Crystal; Space group; System; Method; Remark; Volume per atom [Å³/atom]
Ba2Mn2FeCoP4; C222; at 6 GPa; DFT-r2SCAN; -; 17.0
ordered In0.75Ga0.25Sb0.25As0.75; Amm2, No. 38; -; r2SCAN+rVV10; -; 28.2
strontium nickel oxide (Sr3NiO4); R-3c, No. 167; -; DFT-HSE06; -; 15.5
ReFePt intermetallic; P3m1, No. 156; -; PET-OMat-S (machine-learned potential); not the ground state; 14.1